B-type scandium(III) oxide, La atom occupying a Sc lattice site (site 3 of 3), site fraction 1/12 by PBEsol -> computed widest gap near the Fermi level 3.613 eV, computed gap between filled and empty levels 3.613 eV; vs experimental value: undoped Sc2O3 (bixbyite, Ia-3): band gap 6.3 eV
NiGeO3 [R-3], (11-20) surface, 9.9 Å film by r²SCAN -> largest spin moment on one atom 1.688 μB
TlInCl6 [C2] by r²SCAN (remark: doubtful: it includes the strain energy of another functional's geometry) -> energy of formation -1.14 eV/atom
NaAg₂PS₄ [No. 121] by DD-RSH-CAM -> computed widest gap near the Fermi level 3.386 eV, computed gap between filled and empty levels 3.386 eV
RuPd₂O₆ [No. 162] by HLE17 -> net moment 0.00 μB/atom
KNaTa₂O₆ [No. 38], Sn atom occupying a Ta lattice site, site fraction 1/6 by r²SCAN -> lattice constant a 7.961 Å, lattice constant b 5.634 Å, lattice constant c 5.632 Å, mean distance from the doped site to its 6 nearest neighbours 2.040 Å, change in volume per atom 1.032 %
Mn₂Ta₂O₇ [No. 12], (1 1 0) face, 10.5 Å thick layer by r²SCAN (remark: not the ground state) -> net moment 0.91 μB/atom
Co₂NiAl₅ [No. 107], (1 0 0) face, 4.0 Å thick layer by r²SCAN -> mean distance to the nearest neighbour 2.403 Å, distance between the film's outermost nuclei 2.646 Å, shortest distance between two atoms 2.352 Å
MnGe₂ [No. 140], Bi atom occupying a Ge lattice site, site fraction 1/16 by PBEsol -> lattice constant a 5.917 Å, lattice constant c 4.988 Å, mean distance from the doped site to its 15 nearest neighbours 2.982 Å, change in volume per atom 3.276 %
Ba₃Zn₂SnPb₃ [No. 8] by PBEsol -> density of states within about 0.4 eV of the Fermi level 0.335 states/eV per atom
SrRh₂Ga₂ [No. 139], neutral interstitial N atom, 25-atom cell, μi = μi(pure element) by r2SCAN+SOC (remark: doubtful: it includes the strain energy of another functional's geometry) -> defect formation energy 0.46 eV
W₄Mo₂C₃ [No. 8], neutral W vacancy (site 1 of 3), periodic cell with 27 atoms by r²SCAN -> density of states within about 0.4 eV of the Fermi level 0.480 states/eV per atom
ordered Mg₀.₅Zn₀.₅O [No. 129], Ga atom occupying a Zn lattice site, site fraction 1/8 by HSE06 -> computed widest gap near the Fermi level 3.121 eV, computed gap between filled and empty levels 0.000 eV; vs experimental value: Mg0.5Zn0.5O (alloy): band gap 4.5 eV (film, metastable solid solution)
HfMoCr₄ [No. 216] by r²SCAN -> lattice constant a 6.909 Å
PtPdNi₂ [No. 166], Co atom occupying a Ni lattice site (next to 9 Ni and 3 Pd), doped with 6.25% cobalt by PBEsol -> density of states within about 0.4 eV of the Fermi level 1.466 states/eV per atom, spin polarisation near the Fermi level -45.25 %, net spin moment of the cell 14.27 μB, largest spin moment on one atom 1.976 μB
CoPtCu₄ [No. 164] by PET-OMat-S (machine-learned potential) -> elastic constant C44 49.18 GPa, Poisson's ratio (Hill average) 0.329, longitudinal speed of sound in a polycrystal 4.716 km/s, transverse speed of sound in a polycrystal 2.382 km/s, elastic Debye temperature 342.3 K